Computed values

NaDyCu6O8 (Pm-3)
functional: r2SCAN+U
remark: 4f moments left out
net spin moment: 0.0 μ_B/atom